Formula; Symmetry; Case; Method; Remark; Excess energy over the bulk crystal (0 K) [eV/atom]; Excess energy per nominal surface area (0 K) [J/m²]
HfSi2; Cmcm; suspended 1.48 nm diameter [100]-oriented nanowire, 39 atoms per repeat, as Hf13Si26; DFT (r2SCAN); "not checked against measurements; partly reconstructed from the ideal cut"; 0.487; 1.79